Calculated properties

alpha-zirconium diiodide in P2$_1$/m, No. 11, nanosheet, 2L / DFT-LDA / hole mass (harmonic mean over directions) 0.824 m_e
CsRbCd2P2 in P-3m1 / r²SCAN / hole mass (harmonic mean over directions) 0.135 m_e